## Cd4HgO5 in #12, (100) facet, 4.8-Å-thick slab
hybrid DFT (HSE06) results
calculated band gap: 1.10 eV

## Au8Sb in I4/mmm, (110) surface, 12.6 Å film
DFT (r2SCAN) results
calculated band gap: 0.00 eV

## Ga3Al2N2P3 in #119, (100) facet, 5.4-Å-thick slab
hybrid DFT (HSE06) results
remark: doubtful: the cells may differ in a second way, such as a distortion that only some of them made, so their differences needn't come from the stated change
calculated band gap: 0.32 eV

## MgSiPAs in I212121
hybrid DFT (HSE06) results
calculated band gap: 1.91 eV

## HfV3C4 in #166, (11-20) facet, 7.5-Å-thick slab
hybrid DFT (HSE06) results
calculated band gap: 0.00 eV

## KRbCdSiS4 in #23
CAM-B3LYP results
calculated band gap: 6.91 eV

## K2PdF3Br in #38, (010) facet, 9.9-Å-thick slab
HISS+SOC results
calculated band gap: 3.61 eV

## ScAuAg, thin (110)-oriented layer, around 7 angstroms thick, outermost silver swapped out for cadmium
hybrid DFT (HSE06) results
calculated band gap: 0.00 eV

## Ag4SiGeS6 in #8
LMBJ results
calculated band gap: 1.75 eV

## AsSeCl in #12
HSE12 results
calculated band gap: 1.83 eV

## V2Ir3Zn in #123, (101) facet, 10.7-Å-thick slab
OFR2 results
calculated band gap: 0.00 eV

## M-type GdTaO4 in #15, (010) facet, 16.5-Å-thick slab
hybrid DFT (HSE06) results
calculated band gap: 5.18 eV

## Mn3Zn2Ga2 in #12, (100) facet, 9.0-Å-thick slab
hybrid DFT (HSE06) results
calculated band gap: 0.00 eV

## Ti5AlSb2 in #140, (101) facet, 6.9-Å-thick slab
vdW-DF-cx results
calculated band gap: 0.00 eV

## CsCdAs, thin (100)-oriented layer, around 9 Å in thickness, indices relative to the ordered structure's axes
HISS results
calculated band gap: 1.14 eV

## HfZrB4 in #191, (11-20) facet, 4.7-Å-thick slab
DFT (r2SCAN) results
calculated band gap: 0.00 eV

## Cu2In2Sb in #12, (100) facet, 4.3-Å-thick slab
DFT (PBEsol) results
calculated band gap: 0.00 eV

## Hf2In5, thin (100)-oriented layer, around 10 angstroms thick, outermost indium swapped out for magnesium
DFT (PBEsol) results
calculated band gap: 0.00 eV

## BaIr2B2 in #139, (101) facet, 11.1-Å-thick slab
HSEsol results
calculated band gap: 0.00 eV

## AlB3PSbAs2 in #8
hybrid DFT (HSE06) results
remark: doubtful
calculated band gap: 0.22 eV

## Mo4AlSi3Ge4 in #44
DFT (PBEsol) results
calculated band gap: 0.00 eV

## HfVS2Se2 in #8, 2D slab, layer count 2
HSEsol results
calculated band gap: 0.00 eV

## GaAlCl4 in P21/c, (001) surface, 14.1 Å film
vdW-DF3-opt2 results
calculated band gap: 4.36 eV

## YTi2Co3 in #123, (110) facet, 8.4-Å-thick slab
r2SCAN+rVV10 results
calculated band gap: 0.00 eV

## Sr2Ca2SiGe in #74
hybrid DFT (HSE06) results
calculated band gap: 0.88 eV

## PtAgCu2 in #166, (11-20) facet, 6.8-Å-thick slab
BEEF-vdW results
calculated band gap: 0.00 eV

## PbGe3STe3 in #8
hybrid DFT (HSE06) results
calculated band gap: 0.69 eV

## TiRh3 in #194
hybrid DFT (HSE06) results
calculated band gap: 0.00 eV
experiment: TiRh3 (Pm-3m): band gap = 0 eV (a metal, no gap)

## Ba2Pb in #62, (001) facet, 5.3-Å-thick slab
hybrid DFT (HSE06) results
calculated band gap: 0.00 eV

## Sr2PdCuAs4 in #38
hybrid DFT (HSE06) results
calculated band gap: 0.00 eV

## UAs in #221, (110) facet, 14.6-Å-thick slab
HSEsol results
calculated band gap: 0.00 eV
experiment: bulk UAs (Fm-3m): band gap = 0 eV (a metal, no gap)

## CaNbO3 in #161, (11-20) facet, 8.3-Å-thick slab
HISS results
calculated band gap: 0.00 eV